r²SCAN+D3(BJ) gives NbS2 [P63/mmc, no. 194] a volume of 19.1 Å³/atom.

GGA-PBEsol predicts that ordered Mg0.5Zn0.5Te [Pmn21, no. 31] (+3% uniaxial strain along [100]) has a calculated smallest direct gap of 1.580 eV.

HSEsol predicts that ZnGaSnBi3 [Imm2] (+2.25% shear strain between [001] and [100]) has a density of states within about 0.2 eV of the Fermi level of 0.080 states/eV per atom.

GGA-PBEsol gives BaSrScSbO6 [R3] a calculated band gap of 3.66 eV.